Q: What does GGA-PBEsol give for Mo4GaGeC2 in P-6m2?
A: The density of states within about 0.4 eV of the Fermi energy is 0.566 states/eV per atom.

Q: What does GGA-PBEsol give for Al₂Cu₂Pt₃ in R3m, rhombohedral?
A: The density of states within about 0.4 eV of the Fermi energy is 0.456 states/eV per atom.

Task: estimate the HSE result for a V_Ba[0] center (site 2 of 2) in barium bismuth oxide in R3, rhombohedral (30-atom simulation cell) (remark: doubtful: the moment doesn't fit the electron count, so bands are partly filled on this k-mesh).
Answer: theoretical largest gap near E_F 1.010 eV, theoretical HOMO-LUMO energy gap ΔE_HL 0.000 eV, total magnetic moment per cell 1 μ_B and maximum spin magnetic moment on a single atom 0.123 μ_B

Task: estimate the BEEF-vdW result for a Co_Pt center (site 5 of 6) in Pd₄Pt₆Si₅ in C2, monoclinic (1 out of 12).
Answer: density of states within about 0.4 eV of the Fermi energy 0.367 states/eV per atom

Q: What does GGA-PBEsol give for a (100)-oriented surface of Cu₃Pd in I4/mmm, tetragonal (thickness t = 7.4 Å)?
A: The density of states within about 0.2 eV of the Fermi energy is 0.361 states/eV per atom.

Q: What does PET-MAD-S 1.6 (machine-learned potential) give for GaCu₂Ti₃ in P4/mmm, tetragonal?
A: The bulk elastic modulus is 120 GPa.

Q: What does r²SCAN give for a S_Se center (site 2 of 8) in V₉Se₈ in P1, triclinic (1 out of 16)?
A: The length of lattice vector a is 6.696 Å, the lattice constant b is 6.728 Å, the lattice parameter c is 6.780 Å, the mean dopant-site bond length (CN = 6) is 2.402 Å and the ΔV_atom/V_atom is -0.753 %.

Q: What does r2SCAN+D3(BJ)-ATM give for a freestanding sheet of MoMgF₆ in C2/m, monoclinic (1 layer thick)?
A: The maximum spin magnetic moment on a single atom is 1.264 μ_B.

Task: estimate the TM result for CoFeMnTi in F4̄3m, cubic (remark: doubtful).
Answer: magnetic moment per atom 1.05 μB per atom

Task: estimate the PET-MAD-S 1.6 (machine-learned potential) result for Al₂Ag₂La in P4/nmm, tetragonal.
Answer: Hill shear modulus 30.66 GPa, Young's modulus (Voigt–Reuss–Hill average) 81.13 GPa, elastic modulus C11 119.6 GPa, elastic modulus C12 41.35 GPa, elastic modulus C13 66.85 GPa and elastic modulus C33 98.33 GPa

Q: What does DFT-LDA give for Au substituting for Zn in ilmenite-type ZnSiO3 in R-3 (1 in 8)?
A: The total magnetic moment per cell is 0.999 μ_B and the maximum spin magnetic moment on a single atom is 0.503 μ_B.

Q: What does r²SCAN give for AgRaSF in P4/nmm, tetragonal?
A: The hole effective mass m_h* harmonically averaged over directions is 0.820 m_0.